Compound  Space group  System  Functional  Result
carbon diselenide  P4₂/mnm, #136  at 4.5 GPa  r2SCAN+D3(BJ)  cell volume per atom 22.6 Å³/atom
Pd₈Mn  I4/mmm, #139  alternating spin-up and spin-down (001) planes  HSE06 hybrid DFT  average DOS within approximately ±0.4 eV of the Fermi level 0.649 states/eV per atom; maximum site-projected spin moment 4.480 μB
Pb₄Pd₇NiHf₄  P-43m, #215  -  HSE06 hybrid DFT  cell volume per atom 18.0 Å³/atom
In₃PAs₂  P-3m1, #164  -  DFT (PBEsol)  GH 29.52 GPa; VRH-averaged elastic modulus E 78.30 GPa; single-crystal elastic constant C11 114.7 GPa; single-crystal elastic constant C12 49.45 GPa; single-crystal elastic constant C13 62.16 GPa; single-crystal elastic constant C33 99.18 GPa